Computed values

SrAu2Al2 (P4/nmm), neutral Sr vacancy, 40-atom cell
functional: PBEsol
density of states within about 0.4 eV of the Fermi level: 0.492 states/eV per atom

SrHfP2 (R3m), Ge substituting for P (6-fold site), 1 in 14
functional: PBEsol
density of states within about 0.4 eV of the Fermi level: 0.262 states/eV per atom

W2CoRuCu3Ni (C2/m)
functional: GAM
density of states within about 0.4 eV of the Fermi level: 0.949 states/eV per atom
spin polarisation near the Fermi level: 11.19 %
largest spin moment on one atom: 1.551 μB

PtB (platinum monoboride) (R-3m)
functional: HSE06
density of states within about 0.4 eV of the Fermi level: 0.150 states/eV per atom